Calculated properties

Task: estimate the DFT (r2SCAN) result for Li3CdSi (Cmcm, #63).
Answer: ε″ (interband, 0.5 eV) 11, ε″ (interband, 0.75 eV) 13, ε″ (interband, 1 eV) 13, ε″ (interband, 1.25 eV) 13, ε″ (interband, 1.5 eV) 9.4 and ε″ (interband, 2 eV) 7.3

Task: estimate the r2SCAN+rVV10 result for Tl3PaS4 (Cmmm, #65).
Answer: energy spacing of the two uppermost valence bands 0.82 eV

Q: What does DFT (r2SCAN) give for Ti2Ru3Ga (P4/mmm, #123)?
A: The E_form is -0.73 eV/atom.

Task: estimate the DFT (r2SCAN) result for Li3PaGe2Se6 (C2/m).
Answer: hole effective mass mh* at 4° from [100] 0.32 m0, mh* along b 0.56 m0 and effective hole mass along a direction tilted 4° from the normal to the a–b plane 1.5 m0

Q: What does DFT (r2SCAN) give for Sr2MgPt4Al3 (P-4m2, #115)?
A: The ε″ (interband, 0.5 eV) is 66, the ε″ (interband, 0.75 eV) is 58, the ε″ (interband, 1 eV) is 35, the ε″ (interband, 1.25 eV) is 26, the ε″ (interband, 1.5 eV) is 18 and the ε″ (interband, 2 eV) is 14.

Q: What does r2SCAN+rVV10 shifted to the HSE06 gap give for ordered Cs0.5K0.5ZnCl3 (C2/c, #15)?
A: The direct absorption edge (α = 1 μm⁻¹) is 5.87 eV, the calculated absorption onset relative to the band gap is 0.07 eV, the direct absorption edge (α = 10 μm⁻¹) is 6.47 eV, the coefficient of direct absorption for 589 nm light is 0.00 per μm and the maximum theoretical PV efficiency for a 0.5-micrometer-thick absorber (direct absorption only) is 0.0 %.

Q: What does DFT (r2SCAN) give for Zr6Bi2P (P-62m, #189)?
A: The color coordinate L* is 78, the CIE 1976 a* coordinate is -2, the b* is 13 and the colour coordinate C* (CIELAB) is 14.

Task: estimate the DFT (r2SCAN) result for Ni8Zn (I4/mmm, #139).
Answer: E_form -0.04 eV/atom

Task: estimate the r2SCAN+rVV10 shifted to the HSE06 gap result for C8H8N2O2 (P-1, #2).
Answer: refractive index n (λ → ∞) 1.85, high-frequency dielectric constant 3.44, index of refraction at 589 nm 1.93, long-wavelength birefringence 0.554, birefringence at 589 nm 0.674 and reciprocal dispersive power 14

Q: What does r2SCAN+rVV10 shifted to the HSE06 gap give for CsPu2Br6 (C2/m)?
A: The refractive index n (λ → ∞) is 2.39, the high-frequency dielectric constant is 5.71, the index of refraction at 589 nm is 1.83, the long-wavelength birefringence is 1.362, the birefringence at 589 nm is 0.203 and the direct absorption edge (α = 1 μm⁻¹) is 0.57 eV.

Q: What does r2SCAN+rVV10 give for C12H16Br2CuN4O2 (P-1, #2)?
A: The average QTAIM atomic volume of N is 13.9 Å3, the average QTAIM atomic volume of H is 6.0 Å3, the average QTAIM atomic volume of Cu is 11.6 Å3, the average QTAIM atomic volume of C is 9.0 Å3, the average QTAIM atomic volume of O is 13.9 Å3 and the average QTAIM atomic volume of Br is 35.8 Å3.

Task: estimate the DFT (r2SCAN) result for Ta2Mn3Ru (P63/mmc, #194).
Answer: ρλ product along the least favorable axis 27.2 ×10⁻¹⁶ Ω m²